DFT results

In$_3$N$_2$As in P3m1; MACE-MPA-0 (machine-learned potential) (remark: without LO-TO splitting); ω$_{max}$(Γ): 509 cm^-1
ScNbSe$_4$ in P2/c; SevenNet-l3i5 (machine-learned potential) (remark: without LO-TO splitting); ω$_{max}$(Γ): 250 cm^-1